compound & space group & case & functional & remark & result \\
\hline
alpha-As$_{2}$Te$_{3}$ & - & As-site Cd (6-fold site), 1 of 12 replaced & rVV10 & doubtful: it relaxed to a cell whose proportions differ from the given one's by over 8% & ΔE$_{sub}$ -0.13 eV \\
PbCdSnTe3 & Imm2 & (100) surface, 6.6 Å film & r2SCAN meta-GGA & - & γ$_{surf}$ 0.47 J/m2 \\
rhombohedral In$_{2}$Zn$_{2}$S$_{5}$ & R3m & S-site Se (next to 1 Zn), 1 of 20 replaced & BEEF-vdW & - & calculated E$_{gap}$ (HOMO-LUMO) 0.154 eV \\
(010)-oriented monoclinic YbH$_{2}$O$_{2}$Cl surface & P2$_{1}$/m & 3.5 Å thin film & r2SCAN meta-GGA & 4f levels left out & conduction band minimum below the vacuum level 1.70 eV \\
MnFeCo3PtNi2 & P2/m & - & HSE06 hybrid DFT & - & net magnetization 1.86 μ_B/atom \\
A15 IrTi$_{3}$ & - & Ti-site Ga, 1 of 24 replaced & HSE06 hybrid DFT & - & ΔE$_{sub}$ -0.58 eV \\
tetragonal Ga$_{2}$Rh$_{4}$FeCr & P4/mmm & Rh-site Pd, 1 of 16 replaced & r2SCAN meta-GGA & - & electronic density of states near the Fermi level (within about 0.4 eV) 0.516 states/eV per atom; spin polarisation near the Fermi level 26.67 %; net spin magnetisation per cell 32.6 μ_B; max. atomic spin moment m$_{s}$ 3.451 μ_B \\
orthorhombic V$_{2}$HfNb$_{3}$GeSi$_{2}$ & Amm2 & - & DFT (PBEsol) & - & net magnetization 0.13 μ_B/atom \\
(001)-oriented tetragonal NbYO$_{4}$ surface & - & 10.9 Å thin film & HSE06 hybrid DFT & - & IP 8.33 eV \\
triclinic Sn$_{2}$Ga$_{2}$Au$_{5}$ & P-1 & - & optPBE-vdW & - & cell volume per atom 21.3 Å³ per atom \\
trigonal HgScCsF$_{6}$ & P312 & neutral Kr interstitial defect, 27-atom host supercell, chemical potentials taken from the elemental phases & DFT-LDA & doubtful: it includes the strain energy of another functional's geometry & energy of formation 0.63 eV \\
Ta2WMo2S10 & Cm & sheet, 2 layers & rev-vdW-DF2 & - & work function φ 6.04 eV \\
Ag4Al2Ga & Pm & - & DFT (PBEsol) & - & formation energy -0.05 eV/atom \\
monoclinic Al$_{6}$CuPd$_{5}$ & P2/m & neutral Pd-on-Al antisite (8-fold site), simulation box of 24 atoms & vdW-DF-cx & - & electronic density of states near the Fermi level (within about 0.4 eV) 0.296 states/eV per atom \\
Y2TeS & P63/mmc & (11-20) surface, 4.0 Å film & PET-MAD-S 1.6 (machine-learned potential) & doubtful & γ$_{surf}$ 0.78 J/m2 \\
TaO2 & P21/c & (001) surface, 7.6 Å film & r²SCAN+rVV10 & - & γ$_{surf}$ 1.60 J/m2 \\
Ag5Cu & Amm2 & (010) surface, 4.2 Å film & HSE12 & - & calculated E$_{gap}$ 0.00 eV \\
monoclinic InSbSTe$_{2}$ & Pm & atomically thin sheet, 1 monolayer & PET-MAD-S 1.6+D3(BJ) (machine-learned potential) & - & cleavage energy E$_{cl}$ 0.37 J/m2 \\
(100)-oriented monoclinic Pd$_{8}$SbP$_{2}$ surface & C2/m & 7.1 Å thin film & DFT (PBEsol) & doubtful: this method may have relaxed the cell to another structure than the given one & γ$_{surf}$ 1.30 J/m2 \\
W5Ag2 & C2/m & (100) surface, 9.2 Å film & SG4 & - & electronic density of states near the Fermi level (within about 0.2 eV) 0.640 states/eV per atom \\
tetragonal ScLaP & I4/mmm & - & HISS+SOC & - & calculated E$_{gap}$ 0.00 eV \\
(11-20)-oriented rhombohedral ZnLaAsN surface & R3m & 4.0 Å thin film & r2SCAN meta-GGA & - & work function φ 3.97 eV \\
ScPdP & Pnma & (010) surface, 7.6 Å film & MVS & - & conduction band minimum below the vacuum level 3.72 eV \\
tetragonal SnPb$_{4}$Te$_{5}$ & I4/mmm & - & r2SCAN meta-GGA & - & a 4.599 Å; lattice parameter c 32.52 Å; density ρ 7.654 g/cm³; mean nearest-neighbour distance 3.232 Å; closest atom–atom distance 3.197 Å \\